{"compound": "one Sb atom on free-standing monolayer 1T-HfSe2 with two Se vacancies, one in each face and as close as they can be", "system": "where it lands", "method": "r²SCAN+rVV10", "remark": "this method missed its lab check", "distance from the sheet's mid-plane [Å]": 1.82}
{"compound": "Al adatom on free-standing 1H-phase MoS₂ monolayer under 2% biaxial tension with a top-face and a bottom-face S vacancy placed as close as possible", "system": "in its adsorbed configuration", "method": "r²SCAN+rVV10", "remark": "this method missed its lab check", "distance from the sheet's mid-plane [Å]": 2.79}
{"compound": "one Li atom on free-standing graphene with a 21.8° tilt boundary of pentagons and heptagons", "system": "at the transition state for passing through", "method": "r²SCAN+rVV10", "distance from the sheet's mid-plane [Å]": 0.02, "Bader charge of Li [e]": 0.83, "shortest Li-C distance [Å]": 1.64, "deformation energy of the sheet [eV]": 0.72}
{"compound": "individual Y atom on free-standing graphene with a pore-6 defect (six atoms of one ring removed) and 6 N substitutionals on the rim sites", "system": "in its adsorbed configuration", "method": "r²SCAN+rVV10", "remark": "this method missed its lab check", "distance from the sheet's mid-plane [Å]": 0.00}
{"compound": "W adatom on free-standing 1H-MoSe₂ monolayer with a MoSe_6 vacancy, one Mo removed with all six nearest Se", "system": "at the site of strongest binding", "method": "r²SCAN+rVV10", "distance from the sheet's mid-plane [Å]": 0.33, "Bader charge of W [e]": 0.84, "Hirshfeld moment of W [μB]": 0.00, "net spin moment [μB]": 2, "shortest W-Se distance [Å]": 2.54, "shortest W-Mo distance [Å]": 2.66}
{"compound": "one Re atom on free-standing monolayer h-BN with a six-atom hole (one ring) whose 6 rim atoms each carry one H", "system": "where it lands", "method": "r²SCAN+rVV10", "remark": "this method missed its lab check", "distance from the sheet's mid-plane [Å]": 1.44}
{"compound": "Co single atom on divacancy-defective freestanding h-BN monolayer", "system": "in its adsorbed configuration", "method": "r²SCAN+rVV10", "remark": "this method missed its lab check", "distance from the sheet's mid-plane [Å]": 0.53}
{"compound": "one molybdenum atom on a free-standing, defect-free hexagonal BN monolayer", "system": "in its adsorbed configuration", "method": "r²SCAN+rVV10", "remark": "this method missed its lab check", "distance from the sheet's mid-plane [Å]": 3.03}
{"compound": "one He atom on free-standing monolayer h-BN with a six-atom hole (one ring) whose 6 rim atoms each carry one H", "system": "at the maximum of the minimum-energy path through the sheet", "method": "r²SCAN+rVV10", "distance from the sheet's mid-plane [Å]": 0.06, "lateral distance from the defect's centre [Å]": 0.12, "Bader charge of He [e]": -0.03, "shortest distance from the guest He to the sheet's H [Å]": 1.91, "widening of the opening (mean in-plane move of the nearest atoms away from the guest) [Å]": 0.05, "largest displacement of an atom of the sheet [Å]": 0.98}
{"compound": "single iron adatom on suspended monolayer PtSe₂ (1T polytype) without defects", "system": "at the first-order saddle point of the penetration path", "method": "r²SCAN+rVV10", "distance from the sheet's mid-plane [Å]": 2.47, "Bader charge of Fe [e]": 0.72, "shortest Fe-Se distance [Å]": 2.34, "shortest Fe-Pt distance [Å]": 2.58, "deformation energy of the sheet [eV]": 0.64}
{"compound": "single Fe atom on freestanding pristine monolayer 1H-MoTe₂", "system": "in its adsorbed configuration", "method": "r²SCAN+rVV10", "remark": "this method missed its lab check", "distance from the sheet's mid-plane [Å]": 3.29}
{"compound": "single tin adatom on suspended monolayer PtS₂ (1T polytype) without defects", "system": "in its adsorbed configuration", "method": "r²SCAN+rVV10", "remark": "this method missed its lab check", "distance from the sheet's mid-plane [Å]": 3.09}
{"compound": "one Mg atom on free-standing graphene with a divacancy", "system": "at its deepest site", "method": "r²SCAN+rVV10", "distance from the sheet's mid-plane [Å]": 0.92, "Bader charge of Mg [e]": 1.65, "Hirshfeld moment of Mg [μB]": 0.00, "net spin moment [μB]": 0, "shortest Mg-C distance [Å]": 2.11}
{"compound": "one Rh atom on free-standing monolayer 1H-MoS2 with one Mo vacancy", "system": "where it lands", "method": "r²SCAN+rVV10", "remark": "this method missed its lab check", "distance from the sheet's mid-plane [Å]": 2.35}
{"compound": "free-standing monolayer 1H-MoS₂ with a 21.8°, S-S-bonded 5-7 tilt boundary and one adsorbed Sn atom", "system": "in its adsorbed configuration", "method": "r²SCAN+rVV10", "remark": "this method missed its lab check", "distance from the sheet's mid-plane [Å]": 3.25}
{"compound": "one Ag atom on free-standing graphene with a single C vacancy, at 6% biaxial tension", "system": "at the transition state for passing through", "method": "r²SCAN+rVV10", "distance from the sheet's mid-plane [Å]": 0.00, "Bader charge of Ag [e]": 0.45, "Hirshfeld moment of Ag [μB]": 0.62, "net spin moment [μB]": 3, "shortest Ag-C distance [Å]": 1.93, "deformation energy of the sheet [eV]": 0.68}
{"compound": "one F atom on free-standing monolayer h-BN with a four-atom hole (one N and its three neighbours) whose 6 rim atoms are replaced by O", "system": "at the maximum of the minimum-energy path through the sheet", "method": "r²SCAN+rVV10", "distance from the sheet's mid-plane [Å]": 0.02, "Bader charge of F [e]": -0.12, "magnetic moment in the PAW sphere of F [μB]": 0.77, "shortest distance from the guest F to the sheet's O [Å]": 2.54, "shortest distance from the guest F to the sheet's B [Å]": 2.92, "largest displacement of an atom of the sheet [Å]": 0.04}
{"compound": "one Hf atom on free-standing monolayer 1H-MoSe2 with one Mo vacancy", "system": "at the transition state for passing through", "method": "r²SCAN+rVV10", "distance from the sheet's mid-plane [Å]": 2.32, "Bader charge of Hf [e]": 1.63, "Hirshfeld moment of Hf [μB]": 0.55, "net spin moment [μB]": 2, "shortest Hf-Se distance [Å]": 2.42, "deformation energy of the sheet [eV]": 1.10}
{"compound": "one Rh atom on free-standing pristine graphene, at 6% biaxial tension", "system": "at the first-order saddle point of the penetration path", "method": "r²SCAN+rVV10", "distance from the sheet's mid-plane [Å]": 0.61, "Bader charge of Rh [e]": 0.57, "Hirshfeld moment of Rh [μB]": 0.50, "net spin moment [μB]": 1, "shortest Rh-C distance [Å]": 1.94, "deformation energy of the sheet [eV]": 9.10}
{"compound": "single Ru atom on freestanding pristine monolayer 1H-WSe₂", "system": "at the first-order saddle point of the penetration path", "method": "r²SCAN+rVV10", "distance from the sheet's mid-plane [Å]": 0.84, "Bader charge of Ru [e]": 0.05, "Hirshfeld moment of Ru [μB]": 0.00, "net spin moment [μB]": 0, "shortest Ru-Se distance [Å]": 2.36, "shortest Ru-W distance [Å]": 2.38}
{"compound": "Cu on free-standing 1L h-BN with a V_B under +2% biaxial strain (tensile)", "system": "at the first-order saddle point of the penetration path", "method": "r²SCAN+rVV10", "distance from the sheet's mid-plane [Å]": 0.00, "Bader charge of Cu [e]": 1.03, "Hirshfeld moment of Cu [μB]": 0.82, "net spin moment [μB]": 2, "shortest Cu-N distance [Å]": 1.75, "deformation energy of the sheet [eV]": 0.30}
{"compound": "one gold atom on a free-standing, defect-free graphene sheet", "system": "at the first-order saddle point of the penetration path", "method": "r²SCAN+rVV10", "distance from the sheet's mid-plane [Å]": 0.86, "Bader charge of Au [e]": 0.45, "Hirshfeld moment of Au [μB]": 0.09, "net spin moment [μB]": 1, "shortest Au-C distance [Å]": 2.01, "deformation energy of the sheet [eV]": 14.49}
{"compound": "Cd adatom on free-standing 1H-MoSe₂ monolayer with a Mo monovacancy", "system": "in its adsorbed configuration", "method": "r²SCAN+rVV10", "remark": "this method missed its lab check", "distance from the sheet's mid-plane [Å]": 0.00}
{"compound": "single Hf adatom on free-standing monolayer h-BN with a six-atom ring vacancy", "system": "in its adsorbed configuration", "method": "r²SCAN+rVV10", "remark": "this method missed its lab check", "distance from the sheet's mid-plane [Å]": 0.00}
{"compound": "one W atom on free-standing pristine monolayer 1H-MoS2", "system": "where it lands", "method": "r²SCAN+rVV10", "remark": "this method missed its lab check", "distance from the sheet's mid-plane [Å]": 2.97}
{"compound": "lone aluminum atom on a free-standing one-layer 1T-ZrS₂ membrane with two S vacancies, one in each face and as near each other as possible", "system": "at the first-order saddle point of the penetration path", "method": "r²SCAN+rVV10", "distance from the sheet's mid-plane [Å]": 0.00, "Bader charge of Al [e]": 0.28, "shortest Al-Zr distance [Å]": 2.66, "deformation energy of the sheet [eV]": 1.41}
{"compound": "single potassium adatom on suspended monolayer InSe without defects", "system": "in its adsorbed configuration", "method": "r²SCAN+rVV10", "remark": "this method missed its lab check", "distance from the sheet's mid-plane [Å]": 4.94}
{"compound": "one Pt atom on free-standing pristine graphene, at 6% biaxial tension", "system": "in its adsorbed configuration", "method": "r²SCAN+rVV10", "remark": "this method missed its lab check", "distance from the sheet's mid-plane [Å]": 1.97}
{"compound": "single molybdenum adatom on suspended monolayer TiS₂ (1T polytype) without defects", "system": "at the first-order saddle point of the penetration path", "method": "r²SCAN+rVV10", "distance from the sheet's mid-plane [Å]": 0.33, "Bader charge of Mo [e]": 1.08, "Hirshfeld moment of Mo [μB]": 0.76, "net spin moment [μB]": 0.02, "shortest Mo-S distance [Å]": 2.28, "shortest Mo-Ti distance [Å]": 2.60}
{"compound": "one Mn atom on a free-standing graphene monolayer with a divacancy and 4 substitutional O at its rim", "system": "at the first-order saddle point of the penetration path", "method": "r²SCAN+rVV10", "distance from the sheet's mid-plane [Å]": 0.34, "Bader charge of Mn [e]": 1.38, "Hirshfeld moment of Mn [μB]": 3.46, "net spin moment [μB]": 3, "shortest Mn-O distance [Å]": 1.80, "shortest Mn-C distance [Å]": 1.92}
{"compound": "single Al atom on freestanding pristine monolayer 1H-MoSe₂", "system": "in its adsorbed configuration", "method": "r²SCAN+rVV10", "remark": "this method missed its lab check", "distance from the sheet's mid-plane [Å]": 3.43}
{"compound": "single Bi adatom on freestanding graphene with a divacancy passivated by 4 H atoms, one per edge atom", "system": "in its adsorbed configuration", "method": "r²SCAN+rVV10", "remark": "this method missed its lab check", "distance from the sheet's mid-plane [Å]": 2.61}